Simulation summary

Q: What does HSE06+D3(BJ) give for an O vacancy near the interface of amorphous SiO2 on monolayer MoS2 (6.5 Å into the amorphous SiO2 from interface 2, at a site bonded to 2 Si) (remark: one site in one model; one charge is only metastable; a nearby site is lower; a lower state of another sort isn't counted; not converged with the cell's size; this method missed its lab check)?
A: The transition level above valence band of monolayer MoS2 (+1/0) is -2.19 eV, the transition level below conduction band of monolayer MoS2 (+1/0) is 4.31 eV, the transition level above valence band of amorphous SiO2 (+1/0) is 0.55 eV and the transition level below conduction band of amorphous SiO2 (+1/0) is 6.92 eV.